Task: estimate the PET-MAD-S 1.6 (machine-learned potential) result for tetragonal HgAl2Te4 (P-42m, No. 111).
Answer: orientation-averaged phonon thermal conductivity at 300 K 2.486 W m⁻¹ K⁻¹, basal-plane (⊥ c) lattice thermal conductivity at T = 300 K 2.840 W m⁻¹ K⁻¹, lattice thermal conductivity κL along c at 300 K 1.777 W m⁻¹ K⁻¹ and orientation-averaged phonon thermal conductivity at 300 K for isotopically pure material 2.519 W m⁻¹ K⁻¹

Q: What does PET-OMat-S (machine-learned potential) give for Cd4Zn3Te7 (R3m)?
A: The c44 is 13.83 GPa, the Voigt-Reuss-Hill Poisson ratio ν_VRH is 0.314, the longitudinal sound velocity vl (polycrystalline) is 3.251 km s⁻¹, the transverse wave speed cT in a polycrystalline solid is 1.693 km s⁻¹ and the Debye temperature ΘD from the average sound velocity is 175.1 K.

Task: estimate the r²SCAN result for TiPt2Cu (I4/mmm) (remark: without LO-TO splitting).
Answer: maximum zone-center phonon frequency (no LO-TO splitting) 238 1/cm

Task: estimate the r²SCAN+rVV10 result for monoclinic Lu2BrClI4 (Pm, No. 6).
Answer: me* 0.83 m₀